formula, space group, method, shallow-donor binding energy in the hydrogenic effective-mass approximation [meV], effective Bohr radius of a hydrogenic donor [Å], static relative permittivity εr screening a point charge
SrZn2O3, #71, r²SCAN, 12.99, 27.0, 20.5
GaO(OH), Cmc21, r²SCAN, 71.52, 10.9, 9.2
Sr2CaTeO6, #12, r²SCAN, 56.98, 9.2, 14.0
Ga9Al7O24, #6, r²SCAN, 62.91, 11.7, 9.7
LiGaO2, #227, r²SCAN, 34.04, 13.7, 15.2
rosiaite-type CaSb2O6, -, r²SCAN, 99.56, 8.3, 8.8
Ba5Cd4Zn6O15, #12, DFT-LDA, 2.65, 63.3, 44.8
LiIn(CO3)2, R-3, r²SCAN, 397.62, 2.4, 8.3
BaLuInO4, #62, r²SCAN, 27.18, 16.8, 15.6